DFT results

Task: estimate the r²SCAN result for HfV$_{3}$WOs in #160.
Answer: bulk modulus 237 GPa

Q: What does r2SCAN+rVV10 give for W$_{2}$SeS$_{3}$ in #64?
A: The formation energy is -0.84 eV/atom.

Task: estimate the r2SCAN+rVV10 result for LaInSb in P4/nmm.
Answer: formation energy -0.97 eV/atom

Task: estimate the DD-r2SCANH with spin-orbit coupling result for RhSbSe in P213.
Answer: excess of the least direct gap over the band gap by DD-r2SCANH 0.36 eV